Relaxed structures from a DFT study of these cases:
- C on Si's site with added H near the interface of SiO2 on 4H-SiC(11-20)
- C on Si's site near the interface of SiO2 on 4H-SiC(11-20)

They can include metastable forms and reference structures, such as a clean host or a free molecule. Learned potentials proposed many of the starting structures, and made any amorphous part.

A periodic cell (C81H5O57Si105, net moment 1 μB), relaxed in r2SCAN:
248
Lattice="10.6618 0 0 0 10.0772 0 0.455 0.5969 26.1351" pbc="T T T"
C 8.099 2.116 0.517
Si 2.798 0.165 0.624
C 2.815 2.086 0.589
C 6.413 9.522 0.606
Si 8.114 0.214 0.705
Si 4.568 5.193 0.717
C 4.549 7.083 0.653
C 10.047 7.223 0.729
Si 6.341 7.627 0.658
Si 1.011 2.636 0.763
Si 6.325 2.727 0.764
C 0.928 4.532 0.777
C 6.333 4.599 0.811
Si 9.917 5.354 0.778
C 1.082 9.516 0.754
Si 1.174 7.671 0.878
Si 9.016 2.729 2.133
Si 0.12 0.17 2.222
Si 5.444 0.15 2.158
Si 3.693 2.67 2.187
C 3.682 4.554 2.239
C 7.266 7.108 2.217
Si 3.715 7.713 2.247
Si 9.043 7.77 2.226
C 3.67 9.618 2.196
C 9.008 9.657 2.223
C 5.458 2.038 2.254
C 0.114 2.054 2.258
C 9.023 4.62 2.263
Si 1.908 5.162 2.286
Si 7.245 5.223 2.304
C 1.978 7.033 2.365
C 2.791 2.057 3.744
C 8.131 2.084 3.718
C 6.353 9.613 3.721
Si 2.798 0.164 3.75
Si 8.124 0.191 3.755
Si 1.009 2.676 3.794
Si 6.348 2.678 3.78
C 1.014 4.558 3.817
C 6.346 4.569 3.811
Si 4.574 5.196 3.783
Si 9.907 5.209 3.802
C 4.607 7.096 3.773
C 9.912 7.111 3.777
Si 1.032 7.715 3.819
Si 6.376 7.728 3.761
C 1.024 9.606 3.762
Si 0.132 0.161 5.31
Si 5.462 0.16 5.284
C 0.128 2.052 5.328
C 5.462 2.053 5.314
Si 3.683 2.676 5.3
Si 9.015 2.686 5.291
C 3.685 4.566 5.321
C 9.016 4.573 5.328
Si 1.91 5.195 5.34
Si 7.239 5.2 5.336
C 1.918 7.092 5.346
C 7.25 7.097 5.306
Si 3.696 7.717 5.309
Si 9.021 7.726 5.312
C 3.685 9.606 5.295
C 9.011 9.617 5.297
Si 2.797 0.158 6.845
Si 8.127 0.161 6.839
C 2.797 2.052 6.847
C 8.127 2.055 6.837
C 4.581 7.09 6.844
C 9.911 7.095 6.85
Si 6.356 7.716 6.84
C 6.35 9.605 6.83
Si 1.019 2.675 6.87
Si 6.348 2.675 6.855
C 1.021 4.564 6.875
C 6.351 4.564 6.87
Si 4.575 5.194 6.861
Si 9.907 5.198 6.861
Si 1.026 7.716 6.87
C 1.019 9.605 6.853
C 5.462 2.048 8.393
C 10.794 2.052 8.417
Si 3.682 2.671 8.398
Si 9.018 2.674 8.386
C 3.688 4.56 8.401
C 9.019 4.563 8.392
Si 1.913 5.193 8.41
Si 7.242 5.193 8.403
C 1.915 7.089 8.402
C 7.245 7.088 8.376
Si 3.691 7.712 8.38
Si 9.021 7.714 8.385
C 3.683 9.601 8.388
C 9.015 9.602 8.379
Si 5.46 10.231 8.378
Si 10.793 10.235 8.397
C 2.796 2.044 9.943
C 8.132 2.044 9.927
Si 6.35 2.667 9.934
C 6.35 4.554 9.949
Si 4.574 5.185 9.944
Si 9.915 5.188 9.923
C 4.582 7.082 9.907
C 9.918 7.083 9.918
Si 1.027 7.713 9.936
Si 6.359 7.707 9.908
C 1.014 9.604 9.94
C 6.346 9.599 9.917
Si 2.792 10.231 9.937
Si 8.126 10.227 9.918
Si 1.024 2.673 9.97
C 1.03 4.56 9.951
C 9.024 4.546 11.445
C 7.28 7.067 11.42
Si 3.688 7.702 11.434
C 5.457 2.053 11.474
C 10.81 2.061 11.548
Si 3.674 2.656 11.502
Si 9.025 2.661 11.467
C 3.695 4.54 11.488
Si 1.912 5.19 11.499
Si 7.258 5.182 11.474
C 1.915 7.089 11.472
Si 9.045 7.711 11.453
C 3.672 9.595 11.482
C 9.014 9.597 11.452
Si 5.445 10.219 11.46
Si 10.793 10.242 11.488
C 4.62 7.012 12.893
Si 6.371 7.629 12.937
C 8.08 1.997 12.98
Si 6.347 2.677 13.002
Si 4.577 5.15 13.036
Si 9.879 5.203 12.975
C 9.938 7.084 12.998
Si 1.053 7.735 13.021
C 6.324 9.522 12.964
C 0.995 9.616 13.033
Si 2.781 10.242 13.047
Si 8.078 10.173 12.981
C 2.847 2.046 13.07
Si 1.065 2.701 13.135
C 1.026 4.598 13.061
C 6.429 4.604 13.111
Si 8.894 2.737 14.442
C 8.784 4.644 14.446
C 7.216 5.228 14.393
Si 3.825 7.615 14.404
C 5.602 1.843 14.512
C 7.23 6.87 14.455
Si 8.962 7.607 14.511
C 3.721 9.455 14.515
C 8.942 9.475 14.474
Si 5.473 10.068 14.549
Si 10.651 10.189 14.523
C 10.652 2.036 14.61
C 3.651 4.578 14.604
Si 1.898 5.324 14.596
C 2.029 7.193 14.55
Si 3.648 2.634 14.8
H 6.303 2.083 15.316
H 8.45 9.862 15.373
H 2.602 1.991 15.617
O 6.496 4.806 15.579
O 4.746 7.123 15.718
O 0.792 5.014 15.757
O 6.242 9.266 15.77
Si 9.846 5.288 15.903
O 9.62 6.908 15.879
Si 6.307 7.623 15.948
O 3.085 9.409 15.853
O 0.561 9.476 15.877
O 8.375 2.3 15.963
O 10.919 2.379 16.033
Si 4.904 4.545 16.002
Si 1.762 8.39 15.977
O 4.66 2.923 16.253
Si 9.598 2.766 16.958
O 9.484 4.386 17.212
O 6.948 7.341 17.419
O 1.623 7.577 17.357
O 4.581 5.098 17.493
O 9.596 2.034 18.359
Si 1.692 7.838 18.948
Si 7.153 8.056 18.882
O 8.569 8.86 18.939
Si 4.607 4.473 18.984
O 5.84 8.979 19.059
O 3.885 3.049 19.171
O 3.225 8.244 19.206
O 0.562 8.934 19.319
O 6.15 4.322 19.413
O 3.967 0.541 19.567
Si 4.426 9.111 19.821
Si 9.307 2.107 19.944
O 1.428 6.519 19.856
O 3.841 5.497 19.956
Si 9.777 9.203 19.986
Si 3.364 1.884 20.148
O 1.751 1.975 20.205
O 7.77 2.459 20.237
O 7.205 7.073 20.154
O 9.652 0.646 20.488
O 10.214 3.198 20.708
Si 6.906 3.724 20.711
Si 2.5 5.761 20.815
Si 1.047 2.978 21.269
O 1.815 4.401 21.34
O 7.785 4.898 21.363
O 9.682 8.381 21.367
O 4.594 8.69 21.376
Si 7.18 6.369 21.61
O 3.753 1.942 21.717
O 5.865 3.321 21.851
O 3.003 6.669 22.065
O 5.654 6.398 22.163
Si 4.414 7.422 22.373
Si 5.004 2.252 22.669
O 1.05 2.322 22.762
O 8.096 7.019 22.77
Si 8.977 8.368 22.815
O 5.871 0.936 22.97
O 7.979 9.596 23.117
Si 7.165 0.67 23.908
O 8.054 2.03 23.924
O 4.433 7.951 23.897
O 10.138 8.303 23.948
O 10.035 3.755 24.028
O 4.507 2.879 24.058
Si 0.862 3.136 24.147
O 2.216 4.041 24.341
O 7.589 4.563 24.432
Si 8.638 3.301 24.738
Si 3.625 3.674 25.13
Si 3.968 8.366 25.375
Si 10.303 8.985 25.398
O 6.465 10.466 25.372
O 4.315 5.099 25.53
Si 7.768 5.795 25.501
O 7.453 7.419 25.467
O 0.971 9.957 25.525
O 3.87 10.003 25.486
O 9.15 10.118 25.521
O 0.763 2.454 25.621
H 6.01 2.883 25.736
O 9.379 5.644 25.674
O 2.48 7.749 25.694
H 1.91 5.528 26.042

A periodic cell (C81H5O57Si105, charge -1), relaxed in r2SCAN:
248
Lattice="10.6618 0 0 0 10.0772 0 0.455 0.5969 26.1351" pbc="T T T"
C 8.104 2.116 0.518
Si 2.805 0.157 0.616
C 2.826 2.08 0.578
C 6.418 9.522 0.612
Si 8.119 0.214 0.71
Si 4.571 5.191 0.717
C 4.551 7.08 0.656
C 10.048 7.224 0.734
Si 6.343 7.626 0.66
C 1.085 9.516 0.749
Si 1.02 2.636 0.762
Si 6.331 2.727 0.767
C 0.933 4.533 0.772
C 6.338 4.599 0.812
Si 9.92 5.355 0.781
Si 1.173 7.672 0.883
Si 9.021 2.733 2.136
Si 0.126 0.175 2.221
Si 5.448 0.154 2.162
Si 3.697 2.672 2.183
C 3.685 4.556 2.235
C 7.269 7.112 2.218
Si 3.718 7.716 2.248
Si 9.046 7.775 2.232
C 3.674 9.62 2.19
C 9.013 9.662 2.224
C 5.462 2.042 2.255
C 0.121 2.059 2.256
C 9.027 4.625 2.264
Si 1.911 5.166 2.285
Si 7.249 5.227 2.308
C 1.981 7.037 2.366
Si 2.801 0.172 3.747
C 2.795 2.064 3.736
C 8.134 2.093 3.717
C 6.356 9.621 3.722
Si 8.128 0.199 3.759
Si 1.012 2.684 3.794
Si 6.351 2.687 3.786
C 1.017 4.566 3.813
C 6.35 4.577 3.813
Si 4.578 5.204 3.783
Si 9.91 5.217 3.807
C 4.611 7.104 3.771
C 9.914 7.12 3.779
Si 1.036 7.723 3.822
Si 6.379 7.737 3.766
C 1.027 9.614 3.759
Si 0.133 0.173 5.31
Si 5.464 0.173 5.29
C 0.129 2.064 5.322
C 5.465 2.067 5.317
Si 3.686 2.689 5.295
Si 9.017 2.698 5.296
C 3.689 4.579 5.314
C 9.019 4.585 5.329
Si 1.913 5.207 5.34
Si 7.243 5.213 5.345
C 1.921 7.104 5.343
C 7.252 7.11 5.308
Si 3.699 7.729 5.31
Si 9.024 7.739 5.319
C 3.688 9.619 5.288
C 9.013 9.63 5.297
Si 2.798 0.174 6.84
Si 8.127 0.178 6.847
C 2.798 2.068 6.832
C 8.128 2.072 6.837
C 4.584 7.107 6.838
Si 6.358 7.734 6.849
C 1.02 9.621 6.846
C 6.35 9.624 6.833
Si 1.018 2.691 6.868
Si 6.351 2.694 6.867
C 1.024 4.579 6.867
C 6.356 4.584 6.876
Si 4.58 5.212 6.859
Si 9.91 5.214 6.868
C 9.912 7.111 6.85
Si 1.028 7.732 6.871
C 5.464 2.076 8.405
C 10.791 2.069 8.404
Si 3.684 2.694 8.384
Si 9.015 2.694 8.396
C 3.695 4.582 8.388
C 9.023 4.583 8.392
Si 1.915 5.21 8.41
Si 7.251 5.217 8.422
C 1.916 7.108 8.394
C 7.247 7.113 8.381
Si 3.693 7.732 8.379
Si 9.022 7.734 8.394
C 3.683 9.621 8.374
C 9.012 9.623 8.38
Si 5.46 10.258 8.389
Si 10.789 10.254 8.397
C 2.793 2.066 9.905
C 8.125 2.067 9.928
C 1.028 4.577 9.938
Si 4.598 5.212 9.931
Si 9.911 5.206 9.939
C 4.588 7.108 9.896
C 9.914 7.104 9.918
Si 1.022 7.731 9.934
Si 6.361 7.741 9.922
C 1.008 9.624 9.93
C 6.34 9.634 9.926
Si 2.786 10.252 9.921
Si 8.122 10.252 9.931
Si 1.014 2.692 9.964
Si 6.355 2.705 9.965
C 6.374 4.592 9.97
Si 3.682 2.692 11.444
C 3.709 4.569 11.438
C 1.92 7.1 11.446
C 7.266 7.128 11.444
Si 3.684 7.729 11.422
C 3.673 9.62 11.449
C 5.469 2.113 11.519
C 10.777 2.076 11.516
Si 9.003 2.691 11.485
C 9.03 4.574 11.462
Si 1.951 5.205 11.468
Si 7.262 5.238 11.539
Si 9.045 7.725 11.474
C 8.999 9.615 11.46
Si 5.44 10.286 11.477
Si 10.773 10.253 11.487
C 2.747 2.026 12.907
C 4.605 7.06 12.889
Si 6.335 7.76 12.942
C 8.096 2.037 13.012
C 1.146 4.608 13.019
Si 4.559 5.184 12.996
Si 10.002 5.167 12.983
C 9.94 7.063 12.993
Si 1.047 7.716 13.006
C 0.988 9.586 13.005
C 6.281 9.646 13
Si 2.749 10.232 12.99
Si 8.07 10.213 13.006
Si 1.023 2.704 13.088
Si 6.369 2.758 13.12
C 6.347 4.705 13.145
Si 3.566 2.592 14.435
Si 9.059 2.692 14.444
Si 3.817 7.703 14.389
C 9.394 4.419 14.457
C 6.881 5.508 14.452
C 7.133 7.056 14.459
C 2.054 7.198 14.518
Si 8.956 7.56 14.524
C 3.696 9.545 14.488
C 8.944 9.452 14.465
Si 10.671 10.121 14.527
C 10.776 1.9 14.601
C 5.37 2.067 14.606
C 3.688 4.49 14.562
H 7.861 5.055 14.574
Si 1.993 5.312 14.599
Si 5.439 10.232 14.61
H 8.472 9.845 15.374
H 2.88 2.086 15.638
O 6.232 5.251 15.697
O 9.666 6.807 15.837
O 4.654 7.309 15.765
O 6.187 9.426 15.838
O 2.981 9.508 15.786
O 5.494 2.774 15.894
Si 4.928 4.341 15.942
O 1.078 5.07 15.916
Si 10.094 5.201 15.888
O 0.484 9.352 15.893
O 0.383 2.322 16.003
O 8.493 2.265 15.958
Si 6.228 7.765 15.964
Si 1.76 8.368 15.956
Si 9.723 2.74 16.925
O 9.673 4.35 17.233
O 4.372 4.656 17.422
O 6.887 7.461 17.433
O 1.693 7.58 17.359
O 9.702 1.997 18.339
Si 1.732 7.773 18.949
Si 7.149 8.107 18.901
Si 4.559 4.276 18.965
O 8.6 8.848 18.964
O 4.022 2.794 19.25
O 5.857 9.059 19.161
O 3.308 8.014 19.255
O 6.121 4.325 19.359
O 0.626 8.897 19.353
O 3.702 10.417 19.635
O 1.395 6.458 19.846
Si 9.321 2.083 19.893
O 3.741 5.281 19.91
Si 4.408 9.013 19.867
Si 9.826 9.187 19.99
O 7.77 2.443 20.134
O 7.182 7.079 20.15
Si 3.312 1.75 20.225
O 1.722 2.003 20.237
O 9.673 0.634 20.481
Si 6.891 3.69 20.632
O 10.164 3.179 20.732
Si 2.462 5.689 20.799
Si 0.988 2.97 21.303
O 7.756 4.859 21.321
O 1.73 4.398 21.423
O 9.717 8.374 21.38
O 4.608 8.639 21.429
Si 7.176 6.338 21.584
O 3.728 1.809 21.786
O 5.837 3.241 21.752
O 3.022 6.599 22.027
O 5.658 6.334 22.168
Si 4.416 7.351 22.386
Si 5.011 2.214 22.658
O 8.101 6.992 22.742
O 1.015 2.285 22.785
Si 8.984 8.342 22.81
O 5.898 0.92 22.984
O 7.992 9.573 23.127
Si 7.191 0.657 23.916
O 8.077 2.022 23.926
O 4.417 7.875 23.913
O 4.544 2.906 24.031
O 10.044 3.767 24.045
O 10.13 8.275 23.962
Si 0.862 3.124 24.157
O 2.227 4.014 24.335
O 7.594 4.559 24.433
Si 8.646 3.299 24.743
Si 3.643 3.665 25.117
Si 3.965 8.346 25.378
Si 10.302 8.977 25.4
O 6.476 10.468 25.376
O 4.319 5.095 25.529
Si 7.769 5.794 25.502
O 7.45 7.418 25.464
O 0.969 9.951 25.52
O 3.872 9.986 25.476
O 9.151 10.114 25.522
O 0.763 2.448 25.631
H 6.016 2.884 25.738
O 9.379 5.651 25.676
O 2.474 7.741 25.7
H 1.914 5.528 26.037

A periodic cell (C81H5O57Si105, charge -1), relaxed in r2SCAN:
248
Lattice="10.6618 0 0 0 10.0772 0 0.455 0.5969 26.1351" pbc="T T T"
C 8.101 2.118 0.517
Si 2.801 0.16 0.617
C 2.819 2.083 0.584
C 6.417 9.523 0.612
Si 8.117 0.215 0.71
Si 4.569 5.192 0.717
C 4.549 7.082 0.654
C 10.046 7.226 0.733
Si 6.341 7.628 0.661
C 1.082 9.519 0.75
Si 1.015 2.639 0.766
Si 6.327 2.729 0.767
C 0.93 4.536 0.773
C 6.335 4.601 0.811
Si 9.918 5.357 0.781
Si 1.172 7.674 0.883
Si 9.017 2.735 2.137
Si 0.123 0.177 2.222
Si 5.445 0.156 2.161
Si 3.693 2.674 2.186
C 3.682 4.558 2.235
C 7.267 7.113 2.216
Si 3.716 7.718 2.248
Si 9.044 7.776 2.231
C 3.671 9.622 2.189
C 9.011 9.664 2.223
C 5.459 2.044 2.254
C 0.116 2.061 2.257
C 9.024 4.626 2.263
Si 1.909 5.168 2.287
Si 7.246 5.229 2.308
C 1.979 7.039 2.365
Si 2.798 0.174 3.748
C 2.791 2.066 3.737
C 8.13 2.094 3.716
C 6.353 9.623 3.72
Si 8.124 0.201 3.758
Si 1.009 2.686 3.795
Si 6.348 2.689 3.786
C 1.015 4.568 3.813
C 6.347 4.579 3.81
Si 4.575 5.206 3.784
Si 9.908 5.219 3.806
C 4.608 7.106 3.769
C 9.912 7.121 3.777
Si 1.033 7.725 3.822
Si 6.376 7.738 3.764
C 1.024 9.615 3.758
Si 0.13 0.175 5.311
Si 5.46 0.175 5.288
C 0.126 2.066 5.322
C 5.462 2.068 5.315
Si 3.682 2.692 5.298
Si 9.014 2.7 5.296
C 3.687 4.582 5.316
C 9.017 4.587 5.326
Si 1.912 5.209 5.342
Si 7.24 5.215 5.341
C 1.918 7.106 5.342
C 7.249 7.112 5.304
Si 3.696 7.731 5.309
Si 9.02 7.74 5.316
C 3.684 9.621 5.287
C 9.009 9.632 5.295
Si 2.795 0.177 6.84
Si 8.123 0.18 6.844
C 2.795 2.072 6.834
C 8.124 2.074 6.835
C 4.58 7.11 6.835
C 9.909 7.113 6.847
Si 6.354 7.736 6.845
C 1.016 9.623 6.846
C 6.346 9.625 6.829
Si 1.017 2.694 6.869
Si 6.347 2.696 6.866
C 1.023 4.582 6.87
C 6.353 4.585 6.868
Si 4.578 5.214 6.865
Si 9.909 5.215 6.865
Si 1.025 7.733 6.871
C 5.46 2.077 8.402
C 10.788 2.071 8.405
Si 3.682 2.701 8.388
Si 9.012 2.697 8.393
C 3.697 4.587 8.396
C 9.021 4.584 8.388
Si 1.921 5.21 8.414
Si 7.243 5.217 8.412
C 1.913 7.109 8.394
C 7.242 7.114 8.374
Si 3.689 7.733 8.377
Si 9.016 7.735 8.389
C 3.678 9.625 8.373
C 9.007 9.624 8.377
Si 5.454 10.26 8.385
Si 10.784 10.255 8.395
C 2.794 2.077 9.912
C 8.12 2.067 9.926
C 1.036 4.58 9.944
Si 9.925 5.207 9.925
C 4.58 7.111 9.892
C 9.911 7.104 9.911
Si 1.018 7.73 9.933
Si 6.353 7.738 9.916
C 1.005 9.625 9.928
C 6.334 9.633 9.921
Si 2.782 10.266 9.919
Si 8.114 10.251 9.925
Si 1.019 2.697 9.96
Si 6.347 2.709 9.963
C 6.369 4.592 9.95
Si 4.585 5.212 9.967
C 9.053 4.572 11.443
C 7.264 7.12 11.433
Si 3.668 7.74 11.408
C 3.658 9.629 11.442
C 5.459 2.107 11.514
C 10.777 2.071 11.514
Si 3.682 2.727 11.46
Si 9.004 2.686 11.473
C 3.718 4.594 11.5
Si 1.965 5.2 11.49
Si 7.277 5.219 11.498
C 1.904 7.101 11.452
Si 9.035 7.723 11.459
C 8.997 9.611 11.453
Si 10.77 10.249 11.481
Si 5.425 10.29 11.464
C 2.745 2.026 12.918
C 4.595 7.106 12.857
Si 6.318 7.779 12.918
C 8.097 2.015 13.005
C 6.454 4.618 13.044
Si 9.992 5.185 12.95
C 9.925 7.061 12.992
Si 1.043 7.715 13.011
C 0.977 9.588 13.012
C 6.278 9.655 12.985
Si 2.747 10.231 12.991
Si 8.064 10.2 12.993
Si 1.028 2.691 13.078
Si 6.367 2.747 13.096
C 1.112 4.594 13.051
Si 4.718 5.261 13.154
C 6.362 5.61 14.305
Si 9.02 2.654 14.441
C 7.07 6.999 14.441
Si 3.828 7.69 14.386
Si 3.568 2.588 14.451
C 9.242 4.48 14.466
C 2.053 7.187 14.524
Si 8.906 7.526 14.508
C 8.918 9.425 14.462
C 3.694 9.531 14.492
Si 10.645 10.114 14.52
C 10.735 1.927 14.599
C 5.369 2.049 14.612
C 3.708 4.472 14.619
H 8.222 4.84 14.567
Si 2.011 5.299 14.607
Si 5.432 10.226 14.595
H 8.439 9.822 15.366
H 2.868 2.036 15.627
O 6.41 4.985 15.593
O 9.636 6.812 15.845
O 4.658 7.277 15.778
O 6.183 9.427 15.832
O 2.987 9.5 15.796
O 1.028 5.037 15.884
Si 10.071 5.23 15.924
O 0.488 9.371 15.886
O 0.339 2.344 16.009
O 8.448 2.283 15.957
O 5.43 2.671 15.955
Si 4.986 4.281 15.971
Si 6.218 7.773 15.953
Si 1.759 8.372 15.952
Si 9.677 2.742 16.937
O 9.632 4.356 17.238
O 1.671 7.57 17.349
O 4.476 4.67 17.45
O 6.901 7.442 17.41
O 9.64 2.002 18.346
Si 1.737 7.767 18.939
Si 7.163 8.072 18.889
Si 4.601 4.289 18.995
O 8.61 8.824 18.959
O 3.306 8.041 19.228
O 5.874 9.023 19.151
O 3.997 2.835 19.277
O 6.159 4.293 19.402
O 0.631 8.885 19.351
O 3.77 10.44 19.612
O 1.42 6.446 19.835
Si 9.318 2.071 19.917
O 3.795 5.33 19.912
Si 4.423 9.012 19.852
Si 9.831 9.169 19.988
O 7.203 7.04 20.134
Si 3.325 1.746 20.228
O 1.728 1.954 20.243
O 7.777 2.412 20.219
O 9.69 0.618 20.475
O 10.188 3.172 20.718
Si 6.904 3.673 20.693
Si 2.492 5.686 20.791
Si 1.011 2.952 21.294
O 1.78 4.369 21.383
O 7.77 4.849 21.367
O 9.723 8.362 21.379
O 4.602 8.637 21.416
Si 7.184 6.333 21.589
O 3.731 1.791 21.792
O 5.825 3.25 21.797
O 3.024 6.596 22.031
O 5.663 6.343 22.164
Si 4.417 7.355 22.384
Si 5.003 2.199 22.678
O 8.1 7 22.744
O 1.021 2.291 22.785
Si 8.99 8.344 22.811
O 5.899 0.908 22.987
O 8.003 9.581 23.12
Si 7.197 0.656 23.919
O 8.073 2.026 23.925
O 4.417 7.886 23.909
O 10.041 3.766 24.04
O 10.135 8.278 23.962
O 4.525 2.878 24.051
Si 0.86 3.129 24.157
O 2.224 4.022 24.335
O 7.592 4.561 24.433
Si 8.643 3.302 24.744
Si 3.634 3.665 25.126
Si 3.964 8.351 25.377
Si 10.301 8.98 25.402
O 6.477 10.465 25.375
O 4.319 5.093 25.527
Si 7.767 5.796 25.503
O 7.449 7.42 25.463
O 0.966 9.957 25.521
O 3.87 9.991 25.476
O 9.147 10.116 25.52
O 0.76 2.453 25.631
H 6.014 2.885 25.738
O 9.378 5.652 25.675
O 2.473 7.746 25.698
H 1.912 5.53 26.038

A periodic cell (C81H5O57Si105, net moment 1 μB), relaxed in r2SCAN:
248
Lattice="10.6618 0 0 0 10.0772 0 0.455 0.5969 26.1351" pbc="T T T"
C 8.095 2.116 0.518
Si 2.796 0.159 0.621
C 2.813 2.082 0.583
C 6.408 9.52 0.61
Si 8.109 0.214 0.712
Si 4.563 5.19 0.716
C 4.542 7.079 0.657
C 10.041 7.224 0.741
Si 6.334 7.625 0.659
Si 1.008 2.635 0.762
Si 6.32 2.725 0.761
C 0.922 4.532 0.777
C 6.328 4.597 0.808
Si 9.912 5.354 0.782
C 1.08 9.516 0.761
Si 1.167 7.671 0.889
Si 9.009 2.73 2.134
Si 5.438 0.15 2.159
Si 0.115 0.172 2.226
Si 3.686 2.669 2.182
C 3.674 4.552 2.235
C 7.259 7.108 2.219
Si 3.709 7.713 2.249
Si 9.035 7.771 2.234
C 3.665 9.617 2.195
C 9.002 9.659 2.228
C 5.451 2.038 2.25
C 0.107 2.056 2.257
C 9.016 4.621 2.265
Si 1.9 5.162 2.287
Si 7.237 5.223 2.302
C 1.972 7.032 2.373
Si 2.789 0.165 3.748
C 2.781 2.057 3.737
C 8.121 2.087 3.719
C 6.345 9.614 3.723
Si 8.116 0.193 3.759
Si 0.999 2.678 3.792
Si 6.338 2.68 3.777
C 1.004 4.56 3.816
C 6.336 4.57 3.804
Si 4.564 5.197 3.778
Si 9.897 5.211 3.805
C 4.599 7.097 3.775
C 9.903 7.113 3.785
Si 1.024 7.717 3.825
Si 6.367 7.73 3.764
C 1.015 9.607 3.766
Si 0.12 0.165 5.312
Si 5.451 0.162 5.284
C 0.114 2.056 5.325
C 5.449 2.054 5.308
Si 3.67 2.678 5.291
Si 9.002 2.69 5.293
C 3.671 4.569 5.312
C 9.004 4.577 5.33
Si 1.897 5.199 5.339
Si 7.227 5.204 5.327
C 7.24 7.1 5.309
Si 3.686 7.72 5.311
Si 9.011 7.73 5.319
C 3.675 9.609 5.294
C 9 9.622 5.302
C 1.908 7.095 5.351
Si 2.785 0.161 6.841
Si 8.114 0.168 6.845
C 2.779 2.055 6.834
C 8.111 2.062 6.84
Si 6.332 2.679 6.848
C 6.335 4.568 6.849
Si 4.561 5.198 6.85
C 4.57 7.094 6.845
Si 6.346 7.721 6.845
C 6.338 9.608 6.832
Si 1.001 2.681 6.866
C 1.005 4.57 6.873
Si 9.893 5.205 6.866
C 9.899 7.102 6.859
Si 1.015 7.723 6.874
C 1.006 9.611 6.856
C 5.44 2.049 8.383
C 10.77 2.061 8.41
Si 3.662 2.675 8.379
Si 8.995 2.686 8.393
C 3.666 4.565 8.384
C 9.001 4.574 8.398
Si 1.892 5.202 8.409
Si 7.224 5.197 8.377
C 1.904 7.098 8.407
C 7.236 7.092 8.382
Si 3.681 7.716 8.383
Si 9.01 7.724 8.395
C 3.67 9.604 8.384
C 9 9.614 8.388
Si 5.447 10.232 8.38
Si 10.777 10.245 8.398
C 2.761 2.047 9.911
C 8.103 2.062 9.938
Si 6.32 2.668 9.925
C 0.997 4.575 9.948
C 6.331 4.559 9.894
Si 4.554 5.19 9.919
Si 9.89 5.207 9.937
C 4.577 7.086 9.909
C 9.908 7.103 9.933
Si 1.019 7.728 9.943
Si 6.355 7.71 9.923
C 0.998 9.619 9.943
C 6.338 9.595 9.922
Si 2.778 10.233 9.928
Si 8.111 10.243 9.93
Si 0.99 2.687 9.959
C 5.407 2.008 11.447
Si 3.638 2.664 11.444
C 3.636 4.55 11.443
Si 7.228 5.18 11.416
Si 3.698 7.701 11.444
C 10.758 2.087 11.53
Si 8.986 2.695 11.487
C 9.011 4.583 11.484
Si 1.882 5.211 11.489
C 1.918 7.105 11.475
C 7.277 7.077 11.452
Si 9.041 7.739 11.475
C 3.662 9.588 11.473
C 8.997 9.627 11.471
Si 5.434 10.202 11.464
Si 10.775 10.265 11.49
C 6.251 4.467 12.822
C 4.652 7.014 12.916
C 2.721 2.049 12.96
C 8.057 2.06 13.023
Si 6.284 2.631 12.973
Si 4.549 5.141 12.962
Si 9.887 5.275 13.023
C 9.954 7.148 13.023
Si 6.411 7.655 12.996
Si 1.075 7.762 13.027
C 0.992 9.643 13.034
C 6.32 9.577 13.015
Si 2.764 10.241 13.016
Si 8.081 10.23 13.011
Si 0.991 2.748 13.09
C 1.039 4.642 13.09
H 6.81 4.861 13.686
Si 3.874 7.674 14.418
C 5.365 2.036 14.547
Si 3.582 2.618 14.479
Si 8.878 2.827 14.494
C 3.739 9.519 14.498
C 8.984 9.582 14.5
Si 10.681 10.271 14.53
C 10.65 2.111 14.606
C 3.765 4.524 14.591
C 8.909 4.771 14.586
Si 2.005 5.346 14.626
C 7.363 7.047 14.612
C 2.081 7.227 14.551
Si 9.077 7.738 14.578
Si 5.467 10.208 14.596
C 7.596 5.575 14.897
H 8.491 9.967 15.4
H 2.905 2.133 15.698
O 4.8 7.242 15.742
O 5.641 2.783 15.779
O 6.687 5.085 15.812
O 6.23 9.441 15.845
O 3.094 9.48 15.833
Si 5.183 4.375 15.89
O 0.988 5.063 15.866
O 9.815 7.002 15.899
O 0.593 9.538 15.874
O 8.423 2.403 16.027
O 0.313 2.467 16.015
Si 10.051 5.375 15.983
Si 6.332 7.8 16.02
Si 1.79 8.444 15.97
Si 9.677 2.852 16.983
O 9.632 4.474 17.279
O 4.615 4.689 17.363
O 1.673 7.642 17.356
O 6.964 7.473 17.48
O 9.667 2.089 18.372
Si 4.654 4.317 18.928
Si 1.766 7.817 18.954
Si 7.211 8.131 18.952
O 8.649 8.894 18.988
O 3.997 2.881 19.194
O 3.339 8.088 19.218
O 5.911 9.069 19.174
O 6.194 4.295 19.39
O 0.669 8.932 19.381
O 3.81 10.487 19.578
O 3.83 5.378 19.809
O 1.454 6.474 19.811
Si 4.45 9.06 19.86
Si 9.353 2.126 19.952
Si 9.873 9.224 20.023
Si 3.349 1.796 20.178
O 1.748 1.984 20.209
O 7.256 7.091 20.178
O 7.806 2.434 20.251
O 9.749 0.676 20.495
O 10.228 3.234 20.732
Si 6.924 3.698 20.704
Si 2.548 5.707 20.739
Si 1.058 2.984 21.281
O 1.863 4.382 21.338
O 7.793 4.874 21.366
O 9.743 8.404 21.399
O 4.617 8.68 21.422
Si 7.22 6.356 21.617
O 3.758 1.846 21.739
O 5.843 3.29 21.809
O 3.073 6.609 21.982
O 5.696 6.382 22.173
Si 4.441 7.386 22.379
Si 5.009 2.226 22.666
O 1.058 2.322 22.77
O 8.148 6.999 22.771
Si 9.007 8.362 22.829
O 5.896 0.927 22.976
O 7.994 9.58 23.128
Si 7.186 0.661 23.916
O 8.072 2.024 23.925
O 4.408 7.896 23.908
O 4.507 2.88 24.041
O 10.038 3.761 24.031
O 10.154 8.294 23.971
Si 0.862 3.139 24.151
O 2.216 4.042 24.344
O 7.589 4.559 24.43
Si 8.642 3.301 24.74
Si 3.627 3.669 25.123
Si 3.956 8.351 25.379
Si 10.303 8.985 25.415
O 6.469 10.466 25.374
O 4.316 5.094 25.527
Si 7.763 5.794 25.5
O 7.444 7.418 25.465
O 0.967 9.96 25.535
O 3.865 9.99 25.482
O 9.145 10.115 25.527
O 0.759 2.453 25.622
H 6.006 2.881 25.732
O 9.374 5.648 25.676
O 2.467 7.743 25.704
H 1.904 5.528 26.043
